[PBEsol] face-centered cubic Al, tungsten at a substitutional site (remark: this method missed its lab check): defect relaxation volume = -5.1 Å^3, strain derivative of the formation energy under tensile biaxial strain in the (111) plane = 29 meV/%, strain derivative of the defect formation energy under uniaxial tension along [100] = 8 meV/%
[HSE06] 3C-SiC, interstitial hydrogen atom, in the lowest form on its migration path (remark: not checked against measurements): defect relaxation volume in charge state +1 at EF = E_VBM = 1.8 Å^3, relaxation volume (charge state +1, electron reservoir at the CBM) = 1.4 Å^3
[PBEsol] body-centered cubic Ta, vacancy–tin defect pair (V_Ta–Sn_Ta), in the lowest form on its migration path (remark: a rival form or path lies close; this method missed its lab check): defect relaxation volume = -5.1 Å^3
[HSE06] ordered Hf0.5Zr0.5O2 (Pc, No. 7), interstitial potassium atom, an ordered alloy, in the lowest form on its migration path (remark: a rival form or path lies close; not checked against measurements): defect relaxation volume in charge state +1 at EF = E_VBM = 19.3 Å^3, relaxation volume (charge state +1, electron reservoir at the CBM) = 21.0 Å^3
[HSE06] cubic Y2O3, vacancy–nitrogen defect pair (V_Y–N_O), in its lowest form at each charge (remark: not checked against measurements): defect relaxation volume in charge state +2 at EF = E_VBM = 4.0 Å^3, relaxation volume (charge state +2, electron reservoir at the CBM) = 13.2 Å^3, minimum dE_f/dε over defect orientations for biaxial tensile strain in the (001) plane, q = +2, EF at the VBM = -50 meV/%, largest (most positive) strain derivative of the formation energy among defect orientations, (001) biaxial tension, charge state +2, Fermi level at the valence band maximum = -22 meV/%, lowest slope of formation energy vs. tensile strain among defect orientations, uniaxial stress along [110], charge +2, Fermi level at the valence band maximum = -45 meV/%, maximum strain derivative of the defect formation energy over orientations, uniaxial tension along [110], charge state +2, Fermi level at the VBM = 28 meV/%
[r²SCAN] C11b MoSi2, substitutional cobalt impurity at the molybdenum site (remark: not checked against measurements): defect relaxation volume = -3.0 Å^3, solute local moment = 1.4 Bohr magnetons, change in total magnetic moment due to the defect = 1.9 Bohr magnetons, strain derivative of the formation energy under tensile biaxial strain in the (001) plane = 32 meV/%, strain derivative of the defect formation energy under uniaxial tension along [100] = 12 meV/%
[DD-r2SCAN] MgO (Fm-3m, No. 225), substitutional iron impurity at the magnesium site, in its lowest form at each charge (remark: not checked against measurements): defect relaxation volume in charge state +1 at EF = E_VBM = 0.6 Å^3, relaxation volume (charge state +1, electron reservoir at the CBM) = 10.9 Å^3
[PBEsol] L12 Al3Sc (Pm-3m), Hf on Al's site (remark: not checked against measurements): defect relaxation volume = 11.3 Å^3, minimum dE_f/dε over defect orientations for biaxial tensile strain in the (001) plane = -115 meV/%, biaxial strain coefficient of the defect formation energy ((001) plane, tensile positive), highest value over all orientations = -76 meV/%, dE_f/dε for uniaxial stress ∥ [100] (ε > 0 in tension, min. over orientations) = -63 meV/%, dE_f/dε for uniaxial stress ∥ [100] (ε > 0 in tension, max. over orientations) = -31 meV/%